At the r2SCAN level, La2NiRh2Si3 [Amm2] shows a ρλ figure of merit along the worst transport axis of 25.6 ×10⁻¹⁶ Ω m². At the r2SCAN level, Sc₂Ni₁₂P₇ [P6̄] shows a ρλ figure of merit along the worst transport axis of 59.5 ×10⁻¹⁶ Ω m². At the r2SCAN level, Pd₃Zn₄ [Immm] shows a ρλ figure of merit along the worst transport axis of 16.6 ×10⁻¹⁶ Ω m². At the r2SCAN level, LaPd₂Sn₂ [I4/mmm] shows a ρλ figure of merit along the worst transport axis of 16.0 ×10⁻¹⁶ Ω m².